Within r2SCAN+rVV10, a C atom (in a molecule with no bond to the surface; bonded to 3 H and N; one of 3 alike) of intact adsorbed NMe3 on hydroxylated α-cristobalite SiO2(101) (single silanols, 4.9 OH/nm²) (adsorbed at a surface density of 0.61 × 10¹⁴ per cm²) is found to have a d_min(C–H) of 1.09 Å, a longest C–H bond length of 1.10 Å, a bonded C–N distance of 1.46 Å and a vertical distance above the highest heavy atom of the adsorbate-free surface of 1.8 Å.
Within r2SCAN+rVV10, a C atom (bonded to 3 H and Al; one of 2 alike) of intact adsorbed AlMe2(OiPr) on (2×2)-O/Ru(0001) (0.25 ML, hcp hollow) (adsorbed at a surface density of 0.99 × 10¹⁴ per cm²) is found to have a d_min(C–H) of 1.09 Å, a longest C–H bond length of 1.10 Å, a bonded C–Al distance of 1.96 Å and a vertical distance above the highest heavy atom of the adsorbate-free surface of 2.6 Å.